{"formula": "gaseous MoBr", "case": "name: molybdenum monobromide", "xc": "binary-encounter-Bethe (BEB) theory on G0W0 levels//ωB97X-D3(BJ)", "remark": "not checked against measurements", "total electron ionization cross section at 10 eV [Å²]": 0.653, "total electron ionization cross section at 12 eV [Å²]": 2.15, "total electron ionization cross section at 15 eV [Å²]": 4.43, "total electron ionization cross section at 20 eV [Å²]": 7.13, "total electron ionization cross section at 30 eV [Å²]": 10.0, "total electron ionization cross section at 50 eV [Å²]": 11.6}
{"formula": "the reaction HCOOH* → HCOO* + H* on Ru(0001) precovered with 1.3 cod per nm²", "case": "1.59 nm² cell, cod: 1,5-cyclooctadiene", "xc": "harmonic transition-state theory on r2SCAN+rVV10//rev-vdW-DF2", "remark": "the same calculation in rev-vdW-DF2 missed its lab check on clean surfaces' barriers", "base-10 logarithm of the forward reaction rate constant in s⁻¹ at 200 °C": 12.5, "base-10 logarithm of the forward reaction rate constant in s⁻¹ at 300 °C": 12.6, "base-10 logarithm of the forward reaction rate constant in s⁻¹ at 400 °C": 12.7, "log10 of the reverse reaction rate per site in s⁻¹ at unit coverages and 300 °C": 0.8}